Task: estimate the r2SCAN+D4 result for the (11-20) surface of In2PAs (R3m) (6.3 Å film).
Answer: electron affinity (EA) 4.52 eV

Task: estimate the PBE result for Cr_Mn (site 1 of 2) in low-temperature Mn4Al11 (1 in 8).
Answer: substitutional energy 0.54 eV

Q: What does PBE give for the (100) face of LaAgAl3 (I4mm) (8.7 Å film)?
A: The E_vac − E_F is 3.94 eV.

Task: estimate the PET-OMat-S (machine-learned potential) result for the (010) face of güggenite (MgCu2O3) (9.5 Å film).
Answer: surface energy 1.29 J/m2

Task: estimate the PBE result for Zn2SeTe (Pmn21) (remark: doubtful: it includes the strain energy of another functional's geometry).
Answer: formation energy per atom -0.61 eV per atom

Task: estimate the PET-OMAD-S (machine-learned potential) result for TiMoN (I-4m2).
Answer: formation energy per atom -0.98 eV per atom

Q: What does PBE give for the (010) surface of Ta2O5 (Cmmm) (6.6 Å film)?
A: The surface energy is 0.62 J/m2.

Q: What does HSE06@PBE give for the (11-20) surface of Zn2SSe (P3m1) (5.8 Å film)?
A: The calculated min. direct gap is 3.613 eV.

Task: estimate the r2SCAN result for neutral V_O in Sc2MgO4 (Fd-3m) (28-atom cell).
Answer: calculated max. energy gap near E_F 2.853 eV and calculated energy gap between occupied and unoccupied states 1.319 eV

Q: What does rVV10 give for WMoO6 (Pm)?
A: The lattice constant a is 3.876 angstrom, the lattice parameter b is 3.746 angstrom, the lattice constant c is 7.289 angstrom, the density is 6.063 g/cm^3, the average nearest-neighbour interatomic distance is 1.791 angstrom and the angle β between the conventional lattice vectors a and c is 103.4 °.

Q: What does HSE06 give for the (100) face of Pb2SSe (P4/nmm) (8.6 Å film)?
A: The valence band maximum below the vacuum level is 4.86 eV.

Q: What does PBEsol give for the (100) face of VMoC (I-4m2) (4.2 Å film)?
A: The average nearest-neighbour interatomic distance is 2.068 angstrom, the film thickness t from the outermost nuclear positions is 2.534 angstrom and the shortest nearest-neighbor distance is 2.045 angstrom.

Q: What does PBE give for CoAs (Pnma)?
A: The electronic DOS in a window of about ±0.4 eV centered on the Fermi energy is 0.574 states/eV per atom, the spin polarization ratio near the Fermi energy is 9.09 % and the largest on-site spin moment is 0.269 μ_B.

Q: What does MACE-MPA-0 (machine-learned potential) give for CSiO4 (C2221)?
A: The V/N is 10.6 Å3/atom.

Task: estimate the r2SCAN result for Mn3As2 (C2/m) (remark: doubtful).
Answer: V/N 16.8 Å3/atom

Task: estimate the LDA result for the (11-20) surface of ferroelectric LiNbO3 (R3c) (7.6 Å film).
Answer: calculated min. direct gap 2.692 eV
In experiments on bulk LiNbO3 (R3c), the smallest direct gap is 3.9 eV (single crystal, 298 K, direct transition).

Task: estimate the PBEsol result for neutral Si_Ge (site 1 of 2) in Ge2SnSiO8 (P1) (36-atom cell).
Answer: calculated max. energy gap near E_F 3.407 eV and calculated energy gap between occupied and unoccupied states 3.407 eV

Task: estimate the RPBE result for the (010) face of NbVO5 (Cm) (5.6 Å film) (remark: doubtful: it includes the strain energy of another functional's geometry).
Answer: surface energy 0.34 J/m2

Q: What does r2SCAN+rVV10 give for the (10-10) surface of Re3Co (P63/mmc) (13.8 Å film)?
A: The surface energy is 3.87 J/m2.

Task: estimate the PBEsol result for the (110) face of chalcopyrite CdSnAs2 (4.3 Å film).
Answer: surface energy 0.47 J/m2

Task: estimate the TASK result for SnSiO4 (Pmn21).
Answer: calculated bandgap energy 3.35 eV

Q: What does optB88-vdW give for Rb_Cs in CsHg2 (Fd-3m) (1 in 8) (remark: doubtful: it includes the strain energy of another functional's geometry)?
A: The substitutional energy is 0.01 eV.

Q: What does PBEsol+U give for a sheet of CrOCl (Pmmn) (1 layer)?
A: The largest on-site spin moment is 3.011 μ_B.

Q: What does HSE06 give for Li2InAlS4 (I-4)?
A: The calculated max. energy gap near E_F is 3.950 eV and the calculated energy gap between occupied and unoccupied states is 3.950 eV.